Q: What does MACE-MPA-0 (machine-learned potential) give for Ga3AsSb2 (Imm2)?
A: The volume is 27.7 Å³/atom.